According to DFT-r2SCAN, YOs (Pm3̄m) has a V/N of 19.7 Å3/atom.
According to DFT-r2SCAN, K₂CdAu₂(CN)₆ (C2/m) has an E_form of 0.07 eV atom⁻¹.